Calculated properties

crystal	space group	method	remark	result
monoclinic Zr2Rh4In3	C2/m	DFT (r2SCAN)	-	atomic volume 17.5 Å^3/atom
orthorhombic BaTeS2	Imm2	r2SCAN+rVV10	-	bulk elastic modulus 28 GPa
tetragonal Sc4MgCu5	P4/mmm	DFT (r2SCAN)	-	λ at the reflectance dip 430 nm; reflectivity at the dip 34 %
orthorhombic K2CaCl4	Pbam	r2SCAN+rVV10	-	E(VB) − E(VB−1) 0.03 eV
SrBiCr2O6	P1	r2SCAN+U shifted to the HSE06 gap	-	calculated absorption onset energy minus bandgap 0.13 eV; threshold energy for direct absorption of 10 per micrometer 1.85 eV; direct contribution to the absorption coefficient at 589 nm 35 per μm; maximum theoretical PV efficiency for a 0.5-micrometer-thick absorber (direct absorption only) 24.4 %
GaCrV3Se8	R3m	hybrid DFT (HSE06)	-	calculated band gap 0.58 eV
Ga2MoO4(SeO3)2	Pnma	DFT (r2SCAN)	-	me*[100] 3.4 m_0; conduction-band effective mass along c 5.2 m_0; electron m* (∥ b) 20 m_0
tetragonal LaPd5InP2	P4/mmm	hybrid DFT (HSE06)	-	calculated Eg^SOC 0.00 eV
Ba2LaNbO6	C2/m	DFT (r2SCAN)	-	bulk modulus divided by modulus of rigidity 2.93; longitudinal sound velocity 5.52 km s⁻¹; vt 2.68 km s⁻¹; mean sound velocity vm 3.01 km s⁻¹; ΘD 354 K; minimum lattice thermal conductivity 0.95 W/(m·K)
trigonal SrCaNi3	P3m1	r2SCAN+rVV10	metallic, and in good metals electrons carry most of the heat	bulk modulus divided by modulus of rigidity 2.13; longitudinal sound velocity 4.05 km s⁻¹; vt 2.18 km s⁻¹; mean sound velocity vm 2.43 km s⁻¹; ΘD 253 K; minimum lattice thermal conductivity 0.57 W/(m·K)
orthorhombic Tl3Mg2Cl7	Cmmm	r2SCAN+rVV10	-	atomic volume 24.9 Å^3/atom
tetragonal TaV2Ir	P42/mmc	DFT (r2SCAN)	-	DOS at EF with SOC 0.51 per eV per atom; cohesive energy with SOC 6.28 eV per atom
monoclinic Ti3Ta4Nb4	C2/m	DFT (r2SCAN)	-	σ_abs/V for a small spherical nanoparticle in water at λ = 400–700 nm 16 μm²/μm³; σ_abs/V for a small spherical nanoparticle in water at λ = 700–1350 nm 3.6 μm²/μm³
cubic Ba2FeTaO6	Fm-3m	r2SCAN+U	-	separation of the two highest valence bands in the VBM spin channel 0.00 eV
orthorhombic CH5N5O	Fdd2	r2SCAN+rVV10	-	electric field gradient (EFG) Vzz at carbon nuclei -1.57 ×10²¹ V/m²; ηQ(C) 0.98; electric field gradient (EFG) Vzz at oxygen nuclei 13.1 ×10²¹ V/m²; ηQ(O) 0.60; unsigned quadrupole coupling constant (QCC) of O 8.12 MHz; highest pure quadrupole resonance frequency of oxygen 2.29 MHz
Cu2FeTi3(PO4)6	P1	r2SCAN+U	-	mean net atomic charge of Cu from Bader analysis 1.08 e; mean net atomic charge of Fe from Bader analysis 2.08 e; mean net atomic charge of Ti from Bader analysis 2.51 e; mean net atomic charge of P from Bader analysis 3.91 e; mean net atomic charge of O from Bader analysis -1.47 e
LaCuSnSe3	P21/m	r2SCAN+rVV10	-	electron effective mass 0.81 m_0
Ti6SiSb2	P-62m	DFT (r2SCAN)	-	stiffness coefficient c11 220 GPa; stiffness coefficient c12 104 GPa; stiffness coefficient c13 77.9 GPa; stiffness coefficient c33 193 GPa; stiffness coefficient c44 72.9 GPa
C20H10Cl2N2O2	P-1	r2SCAN+rVV10	-	average Bader volume of C 9.2 Å^3; average Bader volume of H 5.4 Å^3; average Bader volume of O 16.4 Å^3; average Bader volume of N 12.7 Å^3; average Bader volume of Cl 31.1 Å^3
tetragonal VPd12Al3	P4/mmm	DFT (r2SCAN)	-	atomic volume 14.5 Å^3/atom
monoclinic YRh3As2	C2/m	DFT (r2SCAN)	-	Y 4d PDOS per atom integrated over occupied states 2.1; occupied Y 4d band center relative to the Fermi level -3.03 eV; Rh 4d PDOS per atom integrated over occupied states 8.2; occupied Rh 4d band center relative to the Fermi level -2.86 eV; As 4s PDOS per atom integrated over occupied states 1.5; occupied As 4s band center relative to the Fermi level -12.46 eV
Ca3YbN2I2	P3m1	r2SCAN shifted to the HSE06 gap	-	refractive index at 589 nm (E ⊥ c) 2.39; real part of the refractive index for E ∥ c at 589 nm 2.76
cubic Ca3HgF8	Pm-3m	DFT (r2SCAN)	-	atomic volume 13.7 Å^3/atom
triclinic IrSi3P3	P1	DFT (r2SCAN)	-	cohesive energy with SOC 4.77 eV per atom